Simulation summary

rhombohedral lithium manganese cobalt oxide Li4MnCo3O8 (space group R-3m), -2% biaxial strain in the (0001) plane
functional: HSE
calculated band gap: 0.0 eV

monoclinic Ni-Sn-Bi compound Ni3Sn2Bi2 (space group Cm)
functional: r2SCAN+rVV10
remark: doubtful: it includes the strain energy of another functional's geometry
formation energy: -0.1 eV per atom